{"formula": "rhombohedral BaSrNb₂O₆", "sg": "R3̄m, no. 166", "case": "constrained to the BaSrTi₂O₆ lattice", "xc": "DFT (LDA)", "remark": "without LO-TO splitting", "highest zone-center phonon frequency [cm⁻¹]": 900}
{"formula": "orthorhombic SnTeO₄", "sg": "Cmmm, no. 65", "xc": "PET-OMat-S (machine-learned potential)", "remark": "without LO-TO splitting", "highest zone-center phonon frequency [cm⁻¹]": 605}
{"formula": "SnGeO4", "sg": "Cmmm", "xc": "DFT (PBE)", "remark": "without LO-TO splitting", "highest zone-center phonon frequency [cm⁻¹]": 727}
{"formula": "GaB5N4P2", "sg": "Amm2", "xc": "GFN1-xTB (tight binding)", "remark": "without LO-TO splitting", "highest zone-center phonon frequency [cm⁻¹]": 1312}
{"formula": "trigonal Ge₅Si", "sg": "P3m1, no. 156", "case": "-1% (0001) biaxial strain", "xc": "PET-MAD-S 1.6 (machine-learned potential)", "remark": "without LO-TO splitting", "highest zone-center phonon frequency [cm⁻¹]": 396}
{"formula": "Al4P3N", "sg": "P-43m", "xc": "DFT (LDA)", "remark": "without LO-TO splitting", "highest zone-center phonon frequency [cm⁻¹]": 531}
{"formula": "tetragonal Li₂PtF₆", "sg": "P4₂/mnm, no. 136", "case": "+3% (001) biaxial strain", "xc": "DFT (PBEsol)", "remark": "without LO-TO splitting", "highest zone-center phonon frequency [cm⁻¹]": 618}
{"formula": "InAlSb2", "sg": "P3m1", "xc": "DFT (PBE)", "remark": "without LO-TO splitting", "highest zone-center phonon frequency [cm⁻¹]": 296}